{"formula": "interstitial C atom close to the interface between Al2O3 and 4H-SiC(0001)", "case": "0.5 Å from interface 2 on the amorphous Al2O3 side, C face (000-1) of 4H-SiC, q = +2: 1 C + 3 Si bonds, q = -4: 2 Al + 1 C + 1 Si bonds", "xc": "TASK", "remark": "one site in one model; includes a wider rearrangement of the stack; involves a charge that breaks a bond of the interface's own; not converged with the cell's size; its depth differs with its charge; the same calculation in HSE06 missed its lab check", "defect effective U parameter centered on charge state 0 [eV]": 1.52}
{"formula": "Cu on Si's site near the interface of pseudomorphic Si0.75Ge0.25 on Si(001)", "case": "2.0 Å into the Si from interface 1, Si coordination 4", "xc": "TASK", "remark": "one site in one model", "defect effective U parameter centered on charge state 0 [eV]": 0.24, "defect effective U parameter centered on charge state -1 [eV]": 0.52, "defect effective U parameter centered on charge state -2 [eV]": 0.37}
{"formula": "Si-on-Hf substitutional defect near the amorphous HfO2/amorphous SiO2 heterointerface", "case": "site in the amorphous HfO2 film, 0.3 Å off interface 2, CN = 7 (O)", "xc": "HISS", "remark": "one site in one model; not converged with the cell's size; the same calculation in HSE06 missed its lab check", "defect effective U parameter centered on charge state 0 [eV]": 5.14, "defect effective U parameter centered on charge state -1 [eV]": -0.75}
{"formula": "interstitial H atom close to the interface between SiO2 and 4H-SiC(1-100)", "case": "5.6 Å into the 4H-SiC from interface 2, bonded to 1 C at charge +1, bonded to 4 Si at charge -1", "xc": "HISS", "remark": "one site in one model; the same calculation in HSE06 missed its lab check", "defect effective U parameter centered on charge state 0 [eV]": -1.35}
{"formula": "near-interfacial H_i defect in the a-Al2O3/single-layer MoS2 heterostructure", "case": "0.1 Å on the monolayer MoS2 side of interface 2, bonded to 1 oxygen at charge +1 but to 1 aluminum at charge -1", "xc": "HSE06+D3(BJ)", "remark": "one site in one model; includes a wider rearrangement of the stack; not converged with the cell's size; its depth differs with its charge; this method missed its lab check", "defect effective U parameter centered on charge state 0 [eV]": -1.30}
{"formula": "interstitial H near the interface of Si2N2O on Si(001)", "case": "2.7 Å into the Si from interface 1, bonded to 1 N at charge +1, bonded to 1 Si at charge -1", "xc": "r2SCAN meta-GGA", "remark": "one site in one model; its depth differs with its charge; the same calculation in HSE06 missed its lab check", "defect effective U parameter centered on charge state 0 [eV]": -0.42}
{"formula": "an N vacancy near the interface of pseudomorphic Al0.5Ga0.5N on GaN(0001)", "case": "1.5 Å into the Al0.5Ga0.5N from interface 2, the N face, (000-1), of GaN against Al0.5Ga0.5N, at a site bonded to 2 Al + 2 Ga", "xc": "TASK", "remark": "one site in one model; the same calculation in HSE06 missed its lab check", "defect effective U parameter centered on charge state +2 [eV]": -0.20, "defect effective U parameter centered on charge state +1 [eV]": 3.01, "defect effective U parameter centered on charge state 0 [eV]": 0.29}
{"formula": "V_O near the interface of orthorhombic HfO2 with its (100) face on amorphous Al2O3", "case": "site in the amorphous Al2O3 film, 1.9 Å off interface 2, CN = 3 (Al)", "xc": "HISS", "remark": "one site in one model; not converged with the cell's size; a lower structure may be missing; the same calculation in HSE06 missed its lab check", "defect effective U parameter centered on charge state +1 [eV]": -1.42}
{"formula": "H interstitial near the o-Hf0.5Zr0.5O2(100)/a-SiO2 interface", "case": "6.2 Å deep on the o-Hf0.5Zr0.5O2 side of interface 2, +1 charge state bonded to 1 O, -1 charge state bonded to 1×Hf + 1×Zr", "xc": "HSE06 hybrid DFT", "remark": "one site in one model; the H stays a proton, with its electrons on the stack's own atoms; its depth differs with its charge; this method missed its lab check", "defect effective U parameter centered on charge state 0 [eV]": -2.80}
{"formula": "As vacancy near the interface of Al2O3 on an As-terminated In0.5Ga0.5As(001) surface", "case": "9.7 Å from interface 1 toward the In0.5Ga0.5As bulk, top As-terminated (001) In0.5Ga0.5As/Al2O3 boundary, bonds to 2 Ga + 2 In", "xc": "r2SCAN meta-GGA", "remark": "one site in one model; the defect moves or rebonds away from this site; not converged with the cell's size; the same calculation in HSE06 missed its lab check", "defect effective U parameter centered on charge state -2 [eV]": -0.22}
{"formula": "N-on-O substitutional defect near the amorphous HfO2/amorphous InGa3Zn2O8 heterointerface", "case": "distance to interface 1 = 1.9 Å, in a-HfO2, nearest neighbors 3 × Hf, 1 × Zn", "xc": "HSE06 hybrid DFT", "remark": "one site in one model; includes a wider rearrangement of the stack; not converged with the cell's size; this method missed its lab check", "defect effective U parameter centered on charge state +4 [eV]": 1.12, "defect effective U parameter centered on charge state +3 [eV]": 0.28, "defect effective U parameter centered on charge state +2 [eV]": -1.19}
{"formula": "oxygen vacancy near the a-La2O3/a-HfO2 interface", "case": "distance to interface 1 = 1.3 Å, in a-HfO2, nearest neighbors 3 × Hf, 1 × La", "xc": "HISS", "remark": "one site in one model; not converged with the cell's size; the same calculation in HSE06 missed its lab check", "defect effective U parameter centered on charge state -1 [eV]": 0.05}
{"formula": "O_i in the interfacial region of SiO2 on Si(001)", "case": "0.4 Å into Si, measured from interface 1, 2 Si bonds (q = +2), 2 Si bonds (q = -2)", "xc": "HSE06 hybrid DFT", "remark": "one site in one model; includes a wider rearrangement of the stack; its rebonding leaves an atom further out short of a bond; the defect moves or rebonds away from this site; this method missed its lab check", "defect effective U parameter centered on charge state -1 [eV]": -2.01}
{"formula": "interstitial H near the Al2SiO5/GaN(0001) interface", "case": "2.8 Å from interface 2 into the amorphous Al2SiO5 layer, N-polar GaN(000-1) in contact with a-Al2SiO5, +1 charge state bonded to 1 O, -1 charge state bonded to 1 Al", "xc": "TASK", "remark": "one site in one model; its depth differs with its charge; the same calculation in HSE06 missed its lab check", "defect effective U parameter centered on charge state 0 [eV]": -3.88}